{"compound": "MgRhIn", "space_group": "No. 189", "method": "r2SCAN meta-GGA", "formation energy [eV per atom]": -0.42}